| Crystal | Space group | System | Method | Result |
|---|---|---|---|---|
| (110)-oriented rock-salt ZrC surface | Fm-3m, cubic | 10.0 Å thin film | PBE | average nearest-neighbor distance 2.239 Å; vertical distance between the film's topmost and bottommost nuclei 8.092 Å; shortest interatomic contact 2.191 Å |
| (110)-oriented Ag1 Au1 Co1 Ga1 surface | P4mm, tetragonal | 4.1 Å thin film | PBEsol | average nearest-neighbor distance 2.485 Å; vertical distance between the film's topmost and bottommost nuclei 2.586 Å; shortest interatomic contact 2.351 Å |
| (11-20)-oriented As1 Ga1 In1 N1 surface | P3m1, trigonal | 5.7 Å thin film | PBE | average nearest-neighbor distance 2.098 Å; vertical distance between the film's topmost and bottommost nuclei 4.626 Å; shortest interatomic contact 1.861 Å |
| HfSnS4 | Imma | (110) surface, 5.1 Å film | PBEsol | average nearest-neighbor distance 2.402 Å; vertical distance between the film's topmost and bottommost nuclei 3.489 Å; shortest interatomic contact 2.369 Å |
| Sb2SeTe2 | R-3m | sheet, 2 layers | PBE+D3(BJ) | average nearest-neighbor distance 2.950 Å; thickness excluding van der Waals radii 17.23 Å; average layer spacing d_avg 10.15 Å |
| (100)-oriented Ag1 In1 Se2 surface | P4/nmm, tetragonal | 5.9 Å thin film | PBEsol | average nearest-neighbor distance 2.666 Å; vertical distance between the film's topmost and bottommost nuclei 4.076 Å; shortest interatomic contact 2.570 Å |
| (10-10)-oriented C1 Nb2 surface | P-3m1, trigonal | 13.5 Å thin film | PBEsol | average nearest-neighbor distance 2.151 Å; vertical distance between the film's topmost and bottommost nuclei 12.08 Å; shortest interatomic contact 2.090 Å |
| (001)-oriented Ba2 O4 Ti1 surface | I4/mmm, tetragonal | 6.7 Å thin film | PBE | average nearest-neighbor distance 2.219 Å; vertical distance between the film's topmost and bottommost nuclei 3.929 Å; shortest interatomic contact 1.964 Å |